Simulation summary

Calculations on HfZrN$_{2}$O (space group I4mm, tetragonal) with r2SCAN yield a bulk modulus of 165 GPa. Calculations on K$_{2}$AuCuTe$_{2}$ (space group C2/m, monoclinic) with PBEsol yield a formation energy of -0.55 eV/atom.